p(2×2) asymmetric-dimer phase of bare Si(100), band of the antisymmetric C-H stretch of CH3 bonded to C (mixed with the antisymmetric C-H stretch of CH3 bonded to N; 8 modes per cell) at the reacting site after the step Hf(NEtMe)4 → Hf(NEtMe)3* + NEtMe*, supercell cross-section 1.2 nm² / PBEsol (remark: the product may have lower forms) / mean length of the stretching bonds 1.104 Å
α-cristobalite SiO2(101) slab bearing 4.9 single silanols (≡Si-OH) per square nanometer of surface, band of the O-H stretch of OH bonded to Hf and Si (one mode per cell) at the reacting site after the step Hf-O-H* + SiH3(NiPr2) → Hf-O-SiH3* + HNiPr2 (earlier: HfCl4 binds at O-H and loses Cl as HCl, then H2O replaces the grafted group's Cl with OH, releasing HCl (three times)), supercell cross-section 1.6 nm² / PBEsol (remark: the product may have lower forms) / mean length of the stretching bonds 0.983 Å
NH2/NH-terminated β-Si3N4(0001) (6.0 NH2 nm⁻², 6.0 NH nm⁻²), band of the Mo-N stretch of N bonded to Mo and Si (mixed with the twist of NH2 bonded to two Si; one mode per cell) at the reacting site after the step N-H* + MoCl5 → N-MoCl4* + HCl, supercell cross-section 1.5 nm² / r²SCAN+rVV10 (remark: the product may have lower forms) / mean length of the stretching bonds 1.721 Å / Cartesian force constant between the bond's two atoms (along the bond) 40.8 eV/Å² / share of the named motion in the band 34 %